formula, space group, system, theory, result
Si, Fd-3m, "interstitial Na atom at a coherent twin interface on the (111) plane, charge +1", r²SCAN (VASP), Bader charge of Na at the lowest-energy site in the fault 0.8 e; d_min(Na–Si) at the minimum-energy site in the fault 2.629 Å; QTAIM charge of Na at a site remote from the fault 0.8 e; distance from Na to its nearest Si neighbor in the bulk-like region far from the fault 2.502 Å
one Na atom on free-standing monolayer h-BN with a single N vacancy, -, where it lands from above, r²SCAN+rVV10, Bader charge of Na 0.83 e; Hirshfeld magnetic moment of Na 0.00 Bohr magnetons; total magnetization 0 Bohr magnetons; nearest-neighbor Na–B distance 2.70 Å